{"formula": "Y2AgSb4", "sg": "P-4m2", "xc": "r2SCAN+rVV10", "electrons per atom (filled shells, Y 4d)": 2.2, "band centre from the Fermi level (filled shells, Y 4d) [eV]": -2.46, "electrons per atom (filled shells, Ag 4d)": 9.7, "band centre from the Fermi level (filled shells, Ag 4d) [eV]": -5.36, "electrons per atom (filled shells, Sb 5s)": 1.6, "band centre from the Fermi level (filled shells, Sb 5s) [eV]": -9.24}